When Sn₃Pt₂S₁₀ [P3̄m1, #164] is calculated with rev-vdW-DF2, the volume is 21 Å³ per atom.
When BaAg₂Pd [Cmcm, #63] (-0.8% biaxial strain parallel to (100)) is calculated with PET-MAD-S 1.6 (machine-learned potential), the volume is 25 Å³ per atom.
We ran SevenNet-0 (machine-learned potential) on Pd2Co3Ni2 [R3m] and found that its volume is 13 Å³ per atom.
We ran HSE06+D3 on C₄H₁₂P₁₀S₈ [P1̄, #2] (pressurized to 2 GPa) and found that its volume is 15 Å³ per atom.
When CoIr₃ [Pm3̄m, #221] (-1.2% biaxial strain parallel to (001)) is calculated with r2SCAN+rVV10, the volume is 13 Å³ per atom.
We ran HSE on ordered Hf₁.₅Zr₀.₅CTe [P3m1, #156] and found that its volume is 18 Å³ per atom.
We ran HSE on ordered Ga₀.₂Al₀.₈N [I4/m, #87] (-3% [100] uniaxial strain) and found that its volume is 8 Å³ per atom.
When Al₅N₂PAs₂ [Imm2, #44] is calculated with r²SCAN, the volume is 16 Å³ per atom.
When La₂Y₄Li₅Ag [I4/mmm, #139] is calculated with r²SCAN, the volume is 27 Å³ per atom.
When ordered Cd₀.₅Hg₀.₅Se₀.₂₅Te₀.₇₅ [Ima2, #46] is calculated with PET-OMat-S (machine-learned potential), the volume is 35 Å³ per atom.
We ran GGA-PBEsol on PbSi2Ge3 [C222] and found that its volume is 24 Å³ per atom.
We ran GGA-PBEsol on Sr₂AuZn₃ [Imm2, #44] and found that its volume is 24 Å³ per atom.